Simulation summary

amorphous In2O3, O atom (bonded to 4 In; 3.20 Å from the defect) at an O vacancy holding two H (charge +2; as one H on metal and a hydroxyl; the missing O was bonded to 4 In; nearest metals In at 2.1 Å, In at 2.1 Å, In at 2.4 Å, In at 2.6 Å and In at 3.5 Å) by r2SCAN (remark: not checked against measurements; a learned potential made the glass; without the cell's charged background, about 0.2 eV higher per unit of positive charge; with the core hole its sign may differ) => initial-state O 1s binding-energy shift (relative to its element's mean in the defect-free film) 0.49 eV, initial-state O 1s binding-energy shift (relative to the same atom without the defect) 0.04 eV
IGZO (InGaZnO4) in P2/m, N-for-O substitution paired with a N-for-O substitution, Ga and Zn ordered in rows, charge +1, spin 1/2, on the O site with 2 Ga and 2 Zn at a mean 1.99 Å and the O site with 2 Ga and 2 Zn at a mean 1.99 Å, about C2h symmetry, nucleus: Ga with 3 O at 1.80 to 1.87 Å and 1 N at 1.85 Å, 1.85 Å from the atom with the most spin, mean of 2 alike by HSE06 (remark: the isotropic part lacks core polarization) => principal ⁶⁹Ga hyperfine value (smallest in size) -54.2 MHz, principal ⁶⁹Ga hyperfine value (middle in size) -59.7 MHz, principal ⁶⁹Ga hyperfine value (largest in size) -60.8 MHz
gas-phase dissociative ionization e⁻ + Si(GeH3)(NMe2)3 → Si(GeH3)(NMe2)2 + NMe2⁺ (rearranged) + 2 e⁻ by B2GP-PLYP-D3(BJ)//ωB97X-D3(BJ) (remark: not checked against measurements) => thermochemical threshold energy at 0 K 9.72 eV
monoclinic zirconia in P21/c, Ag-for-Zr substitution, charge -2, spin 1/2, about C1 symmetry, nucleus: O with 3 Zr at 2.09 to 2.22 Å and 1 Ag at 2.12 Å, 2.12 Å from the atom with the most spin by HSE06 => net p spin on the atom (in its PAW sphere) 0.069 electrons
amorphous HfO2 with 6.7 OH per nm², surface O atom (bonded to Hf, and to Ta of the adsorbate; 0.1 Å below the adsorbate-free surface's top heavy atom) beside the adsorbed product of the step O-H* + TaCl5 → O-TaCl4* + HCl, coverage 0.84 per nm² by r²SCAN on r²SCAN+rVV10 geometries (remark: one small patch, and a learned potential made the glass; the product may have lower forms) => Bader charge of O (ground state) -1.09 e, Bader charge of O (with the core hole, counting its charge) -0.69 e
GaN(10-10), starting from the clean surface, with 3.0 N per nm² each exchanged for 3 F, surface unit cell of 0.99 nm² by r²SCAN+rVV10 => mean Bader charge (added F bonded to 1 Ga) -0.71 e, mean F-Ga bond length (added F bonded to 1 Ga) 1.734 Å
monoclinic arsenic triselenide in P21/c, I-for-Se substitution, 4e Wyckoff site, 2 As neighbours, mean distance 2.43 Å by r²SCAN+rVV10 with HSE06 band edges (remark: this method missed its lab check on levels) => zero phonon line (hole capture at charge 0) 1.08 eV, relaxation energy (hole capture at charge 0) 0.37 eV, mean phonon energy (hole capture at charge 0) 11 meV, lower bound on the Huang Rhys factor (hole capture at charge 0) 33.4, classical barrier to nonradiative capture (hole capture at charge 0) 0.34 eV, emission width at 300 K (hole capture at charge 0) 0.33 eV
reaction Ru(acac)2(CO)2* → Ru(CH3C(O)CHC(CH2)O)(acac)(CO)2* + H* on Ru(10-15) precovered with 8.9 H per nm², 1.69 nm² cell, acac: acetylacetonate by r²SCAN+rVV10//rev-vdW-DF2 (remark: the same calculation in rev-vdW-DF2 missed its lab check on clean surfaces' barriers; it binds differently on the clean surface) => energy of the transition state less that on the clean surface, both relative to the gas 1.22 eV
[Au(NO3)(OH)(H2O)2]⁺(aq), square planar, singlet, ligand bound by 1 O; ligand, in any protonation state: nitrate by ωB97M-V/SMD//B3LYP-D4 with no outer waters => Wiberg bond order from Au to the ligand's O 0.45, Wiberg bond order from Au to hydroxide 0.62, lowest Wiberg bond order from Au to water 0.27, highest Wiberg bond order from Au to water 0.33
amorphous Si3N4 with 4.3 NH2 and 4.3 NH per nm², band of the symmetric N-H stretch of weakly hydrogen-bonded NH2 bonded to Hf and Si (mixed with the symmetric N-H stretch of weakly hydrogen-bonded NH2 bonded to Si; one mode per cell) at the reacting site after the step N-H* + HfCl4 → N-HfCl3* + HCl, 1.2 nm² cell by r²SCAN+rVV10 (remark: one small patch, and a learned potential made the glass; the product may have lower forms) => mean length of the stretching bonds 1.016 Å, Cartesian force constant between the bond's two atoms (along the bond) 40.2 eV/Å², share of the named motion in the band 76 %, hydrogen-bond length from H to N 2.32 Å
amorphous In-Zn oxide (In:Zn = 5:1), O atom (bonded to 3 In at 2.12 to 2.22 Å), defect-free, quenched sample 6 by r2SCAN (remark: such values missed their lab check; a learned potential made the glass) => quadrupole coupling C_Q of ¹⁷O -1.92 MHz, field-gradient asymmetry η 0.88
interstitial O in non-crystalline In-Zn oxide of metal ratio In:Zn = 1:2, averaged over sites by HSE06 (relaxed in HSE06) (remark: a learned potential made the glass; not checked against measurements, and a related check on crystals missed) => transition level below conduction band (0/-1) 0.29 eV, transition level above valence band (-1/-2) 0.90 eV